Mg2Zr2(TeO6)(BO3)2 (C2) was studied in r2SCAN for the defects, against the other code's G0W0 band edges, where its p-type doping limit above G0W0's valence-band top equals 2.56 eV and its n-type doping limit below G0W0's conduction-band bottom equals 2.06 eV. rhombohedral mercury gallium selenide HgGa2Se2 (R-3m, rhombohedral) was studied in r2SCAN+rVV10, where its shear modulus equals 14 GPa and its Young's modulus equals 36 GPa. Within r2SCAN+U, triclinic lithium manganese fluoride Li3MnF6 (P1, triclinic) is found to have a shear modulus of 30 GPa and a Young's modulus of 77 GPa. Within r2SCAN+U, an α-FeF3(01-12) slab is found to have an ionization energy of 9.60 eV. Within HSE06, rhombohedral MgPo (R-3m, rhombohedral) is found to have a calculated band gap of 1.03 eV. Within r2SCAN, La2Cu2In (P4/mbm) is found to have a logarithmic mean energy of the phonons that couple in r2SCAN of 8.0 meV, a London penetration depth without defects of 77 nm, a coherence length without defects in r2SCAN of 139 nm, a spread of the superconducting gap over the Fermi surface in r2SCAN of 23 % and a product of λ and the phonons' mean square energy in r2SCAN of 69 meV². Within r2SCAN, β-BeO is found to have a lattice thermal conductivity in its best direction at 300 K by the Boltzmann equation in r2SCAN of 300.39 W/(m K). Within Boltzmann equation in r2SCAN, tetragonal ZnGa2GeN4 (I-42m, tetragonal) (temperature: 300) is found to have a mean lattice thermal conductivity at 300 K by the Boltzmann equation in r2SCAN of 88.62 W/(m K), a lattice thermal conductivity in r2SCAN at 300 K in the worst direction of 87.0 W/(m K), a ratio of the best direction's lattice thermal conductivity to the worst's at 300 K by the Boltzmann equation in r2SCAN of 1.06, a mean width of the phonons, as a share of their frequency, at 300 K by the Boltzmann equation in r2SCAN of 0.39 % and a share of the lattice thermal conductivity that is tunnelling between modes at 300 K by the Boltzmann equation in r2SCAN of 0.20 %.